Computed values

a-InGaZnO (In:Ga:Zn = 2:1:1), O atom (bonded to 3 In and 1 Ga at 1.87 to 2.36 Å), sample 7, generated by quenching, no defect introduced by LAK on r2SCAN geometries (remark: such values missed their lab check; a learned potential made the glass) → quadrupole coupling C_Q of ¹⁷O 3.59 MHz
Nb2Se (C2/m), r2SCAN structure, axes b < c < a by PBEsol + Boltzmann transport with a constant mean free path (remark: the same calculation in r2SCAN missed its lab check) → ordinary weak-field Hall coefficient at 295 K (negative if electron-like) (averaged over directions) -6.11 ×10⁻¹⁰ m³/C
a-InGaZnO (In:Ga:Zn = 1:1:2), In atom (bonded to 6 O at 2.12 to 2.50 Å), sample 4, generated by quenching, no defect introduced by r2SCAN with semicore states (remark: such values missed their lab check, which had only other elements; a learned potential made the glass) → quadrupole coupling C_Q of ¹¹⁵In 161 MHz
isolated system of one neutral sodium atom and one neutral silicon atom, lowest unrestricted SCF solution located by scalar-relativistic LDA (remark: unlike r2SCAN's) → net number of unpaired spins (1.2 Å apart) 1, net number of unpaired spins (1.3 Å apart) 1
reaction MoCp(CO)2(NO)* → Mo(cyclo[CCHCHCHCH])(CO)2(NO)* + H* on Mo(110) precovered with 1.1 (Cp) per nm², slab area 1.75 × 10⁻¹⁴ cm² per cell by rev-vdW-DF2 (remark: this method missed its lab check on clean surfaces' barriers; the barrier may be too high, as the path starts above the reactants' lowest state; the clean surface's value is doubtful) → energy of the transition state less that on the clean surface, both relative to the gas 0.11 eV
elementary step CCH<sub>2</sub>CH<sub>2</sub>CCCHCHC* → CCH<sub>2</sub>CH<sub>2</sub>C* + CCHCHC* on Ir(111) at an O precoverage of 5.8 nm⁻², slab area 1.03 × 10⁻¹⁴ cm² per cell by harmonic transition-state theory on RPBE//rev-vdW-DF2 (remark: the barrier may be too high, as the path starts above the reactants' lowest state; the layer rearranges into a higher form than its reference, and a lower one may exist) → log10 of the backward rate constant in s⁻¹ (300 °C, per site at unit coverages) -0.3
clean Si<sub>0.5</sub>Ge<sub>0.5</sub>(001)-(2×1) strained to Si (−2.0%), reaction PH3(g) → PH2* + H* (dissociative adsorption) at the two atoms of one dimer (bare Si and bare Si), slab model with a 2.36 nm² lateral cell by r2SCAN+rVV10 (remark: this method missed its lab check on barriers; one random arrangement of the alloy) → activation barrier (from the adsorbed state) 0.88 eV, transition-state energy (relative to the separated reactants) -0.50 eV, reverse barrier 1.80 eV
boundary in a bicrystal of WC-type MoP twinned on (22-45) by PBEsol + Landauer transport (remark: the same calculation in r2SCAN missed its lab check on pure metals' clean boundaries) → specific resistance 1.88 fΩ m², mean electron reflection probability 57.8 %, Landauer conductance per area 0.3073 ×10¹⁵ S/m²
quartz (silicon(IV) oxide) (P3<sub>2</sub>21, #154), chromium incorporated on the silicon sublattice (CrSi), M<sub>tot</sub> = 2 μ_B at q = 0, M<sub>tot</sub> = 3 μ_B at q = -1 by DD-r2SCAN (remark: such barriers missed their lab check, and real ones can be far lower) → Marcus capture barrier (electron capture at charge 0) 1.32 eV, Marcus capture barrier (hole capture at charge -1) 2.07 eV
AlN(10-10), with one NH2 on each top Al and one H on each top N, reaction N-H* + AlMe2(OiPr) → N-AlMe(OiPr)* + CH4 (first ligand exchange), 0.93 nm² cell by r2SCAN+rVV10 (remark: not checked against measurements) → adsorption energy before reaction (negative if bound) -1.78 eV, reaction energy (from the separated reactants to the separated products, at the best site found) -2.97 eV
amorphous HfO<sub>2</sub> surface with an OH density of 6.7 nm⁻², H2O adsorbed on a full inhibitor layer of butylamine (bound by BuNH2 + OH* → C4H10N* + H2O; 4.2 per nm²), 1.19 nm² of surface per supercell by transition-state theory on rev-vdW-DF2//r2SCAN+rVV10 (remark: r2SCAN+rVV10 missed its lab check on layers' densities and losses; one patch of a glass that a learned potential made) → Arrhenius activation energy of molecular desorption (250 °C) 0.69 eV, log10 of the rate constant of molecular desorption in s⁻¹ (150 °C) 8.7, log10 of the rate constant of molecular desorption in s⁻¹ (250 °C) 10.3, log10 of the rate constant of molecular desorption in s⁻¹ (350 °C) 11.3, log10 of the rate constant of molecular desorption in s⁻¹ (450 °C) 12.1
elementary step SiH<sub>3</sub>N(C(CH<sub>3</sub>)(NCH<sub>3</sub>))(CH<sub>3</sub>)* → SiH<sub>2</sub>N(C(CH<sub>3</sub>)(NCH<sub>3</sub>))(CH<sub>3</sub>)* + H* on the (111) surface of copper by RPBE//rev-vdW-DF2 (remark: not checked against measurements) → reaction energy (each species adsorbed separately) -0.74 eV